Calculated properties

[r2SCAN+rVV10 with HSE06 band edges] Pm-3m FeCo(110) on P42/ncm AuBr(001) (remark: this method failed a lab check: a barrier's change between two metals on one substrate): electron injection barrier = 2.18 eV, hole injection barrier = 0.323 eV
[r2SCAN+rVV10 with HSE06 band edges] hexagonal hafnium(10-11) contact on α-BiNbO4(010) (remark: this method failed a lab check: a barrier's change between two metals on one substrate): electron injection barrier = 0.340 eV, hole injection barrier = 3.80 eV
[r2SCAN+rVV10 with HSE06 band edges] fcc platinum(111) contact on orthorhombic LiC(101) (remark: this method failed a lab check: a barrier's change between two metals on one substrate): electron injection barrier = 1.31 eV, hole injection barrier = 3.34 eV
[r2SCAN+rVV10 with HSE06 band edges] C15 YPt2(110) contact on orthorhombic ZrGeTe4(010) (remark: this method failed a lab check: a barrier's change between two metals on one substrate): electron injection barrier = 0.100 eV, hole injection barrier = 0.538 eV
[r2SCAN+rVV10 with HSE06 band edges] gold(111) coating on β-gallia-type alumina(100): electron injection barrier = 3.64 eV [observed: Au on Al2O3 (amorphous): Schottky barrier for electrons = 4.1 eV (ALD film on (100) Si, not crystallized, internal photoemission)]
[r2SCAN with HSE06 band edges] terbium–In2AsP(001) interface (remark: this method failed a lab check: a barrier's change between two contacts on one III–V crystal; this method failed a lab check: a barrier's change between two nitrides or other such compounds on Si or Ge; 4f levels left out): electron injection barrier = -0.558 eV, hole injection barrier = 1.31 eV
[r2SCAN+rVV10 with HSE06 band edges] 1L-GaS/molybdenum disilicide (110) interface (remark: this method failed a lab check: a barrier's change between two contacts, against spectra): electron injection barrier = 0.572 eV, hole injection barrier = 2.70 eV
[r2SCAN+rVV10 with HSE06 band edges] monoclinic tantalum triselenide (001) contact on ferroelectric orthorhombic zirconia(110) (remark: this method failed a lab check: a barrier's change between two metals on one substrate): electron injection barrier = 2.31 eV, hole injection barrier = 3.19 eV
[r2SCAN+rVV10 with HSE06 band edges] fcc aluminum(100) contact on antiperovskite Na3OCl(100) (remark: this method failed a lab check: a barrier's change between two metals on one substrate): electron injection barrier = -0.0666 eV, hole injection barrier = 3.73 eV
[r2SCAN+rVV10 with HSE06 band edges] orthorhombic yttrium monosilicide (111) contact on monoclinic bismuth oxide (010) (remark: this method failed a lab check: a barrier's change between two metals on one substrate): electron injection barrier = 0.941 eV, hole injection barrier = 2.12 eV
[r2SCAN+rVV10 with HSE06 band edges] L21 Co2FeAl(111) contact on hexagonal cadmium sulfide (10-10) (remark: this method failed a lab check: a barrier's change between two metals on one substrate): electron injection barrier = 0.502 eV, hole injection barrier = 1.69 eV
[r2SCAN with hybrid band edges] La0.5Ta0.5O1.71N0.19/4H-SiC (remark: a learned potential made the glass; this method failed a lab check: barrier for electrons): conduction band offset (barrier for electrons) = 0.292 eV
[r2SCAN+rVV10 with HSE06 band edges] R-3m As(0001) on F-43m InP(110) (remark: this method failed a lab check: a barrier's change between two metals on one substrate): electron injection barrier = 0.281 eV, hole injection barrier = 1.10 eV
[r2SCAN+rVV10 with HSE06 band edges] hexagonal zirconium diboride (10-11) contact on tetragonal InGaP2(112) [zincblende (110)] (remark: this method failed a lab check: a barrier's change between two metals on one substrate): electron injection barrier = 0.734 eV, hole injection barrier = 1.05 eV
[r2SCAN+rVV10 with HSE06 band edges] Bi(0001) on Sc2Si2O7(111) (thortveitite structure): electron injection barrier = 2.46 eV
[r2SCAN+rVV10 with HSE06 band edges] hexagonal niobium nitride (10-11) contact on rutile cobalt(II) fluoride (100), fit 3 (remark: this method failed a lab check: a barrier's change between two metals on one substrate): electron injection barrier = 1.84 eV, hole injection barrier = 3.13 eV